formula  space group  case  theory  result
C2H4P4  Cc  P = 1.5 GPa  HSE06+D3  lattice constant a 5.709 Å; lattice constant b 13.96 Å; lattice constant c 7.505 Å; density 1.701 g/cm³; mean distance to the nearest neighbour 1.452 Å; shortest distance from P to its first shell of neighbours 1.405 Å
Zr2NbMoS8  Imm2  -  r2SCAN+D3(BJ)  lattice constant a 3.411 Å; lattice constant b 24.48 Å; lattice constant c 5.910 Å; density 4.226 g/cm³; mean distance to the nearest neighbour 2.471 Å